HSE06 ΔSCF on r2SCAN+rVV10 geometries run on non-crystalline Al₂O₃ carrying 7.2 fluorine atoms per nm² of surface, N atom (bonded to 2 H and C, and to Al of the surface) of intact adsorbed aniline, coverage = 0.90/nm2 (remark: not checked against measurements; one small patch, and a learned potential made the glass; the surface is metastable, as it has a lower form; a bond of the surface opens) finished: N 1s core-level shift (CLS) referenced to N bonded to 2 H and C in a free aniline molecule = 2.04 eV
ωB97M-V//r2SCAN+rVV10 run on ZnF₂ bulk [P42/mnm], etch reaction ZnF2(s) + 2 Hhfac(g) → Zn(hfac)2(g) + 2 HF(g) (remark: only r2SCAN+rVV10 has a lab check's verdict; a structure isn't fully relaxed) finished: overall ΔE per removed atom = 1.40 eV
HSE06 hybrid DFT run on rutile TiO2 [P42/mnm], interstitial H, charge 0, spin 1/2, about C1 symmetry, nucleus: Ti with 6 O at 1.88 to 2.02 Å, 2.83 Å from the atom with the most spin (remark: hardly checked against measurements for such a metal; much of the isotropic part may be the PAW potential's error; the orbital term is left out, and may be large) finished: isotropic HFCC of titanium-47 = 2.90 MHz
B2GP-PLYP-D3(BJ)//ωB97X-D3(BJ) run on gas-phase electron-impact dissociative ionization Zr(CF₃)Cl₃ + e⁻ → CF₃⁺ + ZrCl₃ + 2e⁻ (remark: not checked against measurements) finished: thermodynamic threshold energy at 0 K = 11.85 eV
ωB97M-V//r2SCAN+rVV10 run on SF₆ on a suspended single layer of MoS₂, molecular adsorption, coverage 0.72 nm⁻² (remark: not checked against measurements) finished: adsorption energy E_ads (negative = exothermic) = -0.25 eV
PBEsol on rescaled r2SCAN geometries run on hexagonal Pd₂Si (palladium silicide) [No. 189], substrate-free layer, 0.56 nm thick, parallel to the (101̄0) plane, 7 atomic layers thick, terminated on each side by Pd 0.34 Å above the next Si plane before relaxation, current in the [0001] direction at 300 K (remark: not checked against measurements) finished: width-normalised Sharvin conductance GSh/W = 3.00 G₀/nm, Sharvin conductance per unit area = 0.417 ×10¹⁵ S/m², Sharvin conductance per unit area relative to the bulk value = 0.874, conductivity ratio σ/σ_bulk assuming equal, constant relaxation times = 0.521
r2SCAN-D4//ωB97M-V run on gas-phase reaction Se(vinyl)2 → SeH(vinyl) + C2H2 (remark: not checked against measurements) finished: ΔH‡_298K for a single step = 301.4 kJ/mol
DD-RSH-CAM run on tetragonal barium titanate [No. 99], Cu atom occupying a Ti lattice site (remark: the perfect host is probably unstable at 0 K) finished: minimum Cu–O interatomic distance in charge state -1 = 2.07 Å, magnitude of the Cu displacement from its lattice site for defect charge -1 = 0.16 Å, minimum Cu–O interatomic distance in charge state -2 = 2.06 Å, magnitude of the Cu displacement from its lattice site for defect charge -2 = 0.09 Å, minimum Cu–O interatomic distance in charge state -3 = 2.16 Å, magnitude of the Cu displacement from its lattice site for defect charge -3 = 0.04 Å
r2SCAN ΔSCF on r2SCAN+rVV10 geometries run on α-cristobalite SiO₂(101) surface with 4.9 single silanol groups per nm², Hf atom (in Cl3H2HfO3Zr; bonded to 3 O, and to 2 O of the surface) of the adsorbed product of the step Hf-O-H* + ZrCl4 → Hf-O-ZrCl3* + HCl (earlier: HfCl4 binds at O-H and loses Cl as HCl, then H2O replaces the grafted group's Cl with OH, releasing HCl (three times)), coverage = 0.61/nm2 (remark: its lab check passed, but had no case like this; its calibration, in a metal, may not carry over; the product may have lower forms; less sure for a transition metal in a compound) finished: BE(Hf 4f7/2) relative to E_vac of the surface prior to adsorption (single-line experimental calibration) = 23.12 eV
rev-vdW-DF2 run on Ni(EtCp)2 adsorbed on Si-terminated NiSi2(111) (remark: this method missed its lab check) finished: E_ads (negative if bound) = -1.56 eV, formation energy relative to Ni(s), CH₄(g) and H₂(g) = 13.56 eV
transition-state theory on PBE0-D3(BJ) run on gas-phase reaction InH2(nPr) → InH3 + propene (remark: not checked against measurements) finished: log10 of the high-pressure-limit rate constant in s⁻¹ at 200 °C = -2.2, log10 of the high-pressure-limit rate constant in s⁻¹ at 300 °C = 0.5, log10 of the high-pressure-limit rate constant in s⁻¹ at 400 °C = 2.3
r2SCAN meta-GGA run on Y/F co-substituted tetragonal ZrO₂ of space group P42/nmc, with Y on 12.5% of cation sites and F on 6.25% of anion sites, unstressed, disorder represented by a single Zr₂₈Y₄O₆₀F₄ quasirandom cell (remark: not checked against measurements) finished: calculated VBM–CBM gap (counting any defect levels) = 4.67 eV
optB88-vdW//rev-vdW-DF2 run on *CH₃CH → *CH₂CH + *H on the Al/Sc-terminated Al₃Sc(111) facet (remark: not checked against measurements) finished: ΔE of reaction with adsorbates at infinite separation = 0.53 eV
LAK on r2SCAN geometries run on GaAs (space group F-43m) doped with 8.1×10²⁰ cm⁻³ C occupying 3.7% of the Ga sublattice, regularly spaced neutral dopants, constrained to the pristine r2SCAN cell, no SO coupling (remark: not checked against measurements; one dopant per cell can't show mixed charge states) finished: number of mobile carriers per dopant in the bands of the host = 0.00
B2GP-PLYP-D3(BJ)//ωB97X-D3(BJ) run on gas-phase electron-impact dissociative ionization ZnCl(OH) + e⁻ → OH⁺ + ZnCl + 2e⁻ (remark: not checked against measurements) finished: thermodynamic threshold energy at 0 K = 17.04 eV
PBEsol on rescaled r2SCAN geometries run on Cu [Fm-3m], free-standing 1.86 nm thick (111) film, 9 atomic layers, with 9 F atoms/nm² adsorbed in an ordered layer on the top face (remark: this method missed its lab check on elements' work functions) finished: work function Φ averaged over both faces = 5.72 eV
transition-state theory on r2SCAN+rVV10 run on clean Si₀.₇₅Ge₀.₂₅(001)-(2×1), coherently strained to the Si lattice constant (−1.0%), reaction Ge (adatom) + Si (top layer) → Ge (top layer) + Si (adatom) (an adatom's exchange into the top layer), 2.36 nm² slab cell (remark: not checked against measurements; a spin crossing wasn't calculated; one random arrangement of the alloy) finished: log k (base 10, s⁻¹), 400 °C = 3.6, log k (base 10, s⁻¹), 600 °C = 5.8, log k (base 10, s⁻¹), 800 °C = 7.2, log k (base 10, s⁻¹), 1000 °C = 8.1
r2SCAN meta-GGA run on Σ11 (7 7 10)/(1 1 14)[1-10] asymmetric tilt grain boundary in bcc Ta (remark: a lower structure may exist; may depend on the cell's size) finished: minimum Ta-Ta distance = 2.54 Å
r2SCAN meta-GGA run on non-crystalline In–Ga–Zn oxide with [In]:[Ga]:[Zn] = 2:1:2, Zn atom (with a share of the trapped electrons; neighbours O at 2.02, 2.07 and 2.08 Å; nearest metal Zn at 2.51 Å; 1.6 Å from the defect) at an O vacancy (charge 0; the missing O was bonded to 2 In and 2 Zn; nearest metals Zn at 1.6 Å, Zn at 1.7 Å, In at 1.9 Å, In at 2.6 Å and Ga at 3.4 Å) (remark: not checked against measurements; a learned potential made the glass; with the core hole its sign may differ) finished: initial-state Zn 1s core-level binding energy shift relative to the Zn average in the defect-free film = 0.94 eV, ΔEB(Zn 1s, initial state) with respect to the same site in the defect-free cell = 0.43 eV
r2SCAN meta-GGA run on monoclinic hafnium oxide, Mg atom occupying a Hf lattice site neighboring H in an interstitial position, most favourable atomic arrangement for each defect charge (remark: the pair may not be bound; not checked against measurements) finished: minimum principal component of the elastic dipole tensor, charge state -3, Fermi level at the valence band maximum (positive for expansion) = -1.4 eV, intermediate principal component of the defect elastic dipole in charge state -3, Fermi energy at the valence-band maximum, positive for a defect that expands the host = 5.1 eV, largest principal value of the elastic dipole tensor in charge state -3 with the Fermi level at the VBM (positive for lattice expansion) = 18.9 eV
r2SCAN meta-GGA run on silicon dangling bond back-bonded to one oxygen and two germanium atoms near the interface of HfO₂/SiO₂ on Si₀.₇₅Ge₀.₂₅(001) biaxially strained to match silicon, in Si₀.₇₅Ge₀.₂₅, 0.4 Å from interface 4 (lower (001) face of Si₀.₇₅Ge₀.₂₅, against SiO₂) (remark: one site in one model; shallow levels aren't counted) finished: most stable defect charge state with the Fermi energy at the valence-band maximum of Si₀.₇₅Ge₀.₂₅ = 0.00 e, thermodynamically stable charge state at EF = E_CBM in Si₀.₇₅Ge₀.₂₅ = -1 e
r2SCAN + Boltzmann transport with a constant mean free path run on Hf2S [P63/mmc], r2SCAN structure (remark: this method missed its lab check) finished: ordinary Hall coefficient R0 at 295 K in a weak field parallel to a (negative for electron-like carriers) = -15.7 ×10⁻¹⁰ m³/C, low-field ordinary Hall coefficient RH at 295 K for B ∥ c = 0.668 ×10⁻¹⁰ m³/C, direction-averaged initial slope dρ_H/dB of the ordinary Hall resistivity at 295 K (negative if electron-like) = -10.2 ×10⁻¹⁰ m³/C
PBE0-D4//rev-vdW-DF2 run on solid Gd(iPr-guan)3, P1̄ molecular crystal with 2 formula units in the primitive unit cell (remark: the same calculation in rev-vdW-DF2 missed its lab check on differences between like compounds) finished: ΔE_sub (static, no vibrations) = 120.2 kJ/mol, ΔH_subl at T = 298 K = 116.8 kJ/mol, dispersion component (D4) of the static energy of sublimation = 154.6 kJ/mol
r2SCAN+rVV10 run on freestanding ZrO₂ membrane with (111) faces and 3 cation layers, derived from the cubic Fm-3m polymorph, pristine surface, fixed symmetry (remark: not checked against measurements; keeps its phase only while its symmetry is held) finished: layer-averaged bond length for cation layer 1 (layer 1 outermost, both faces averaged) = 2.200 Å, layer-averaged bond length for cation layer 2 (layer 1 outermost, both faces averaged) = 2.192 Å